Crystal & Symmetry & Functional & Formation energy per atom [eV atom⁻¹] & expt. \\
\hline
Zn(OH)₂ & P2₁2₁2₁ & r2SCAN+rVV10 & -1.3 & formation enthalpy = -641.9 kJ/mol (single crystal, 298 K) \\
bismuth magnesium nickel oxide BiMgNi₂O₆ & R3 & r2SCAN+rVV10 & -1.5 & - \\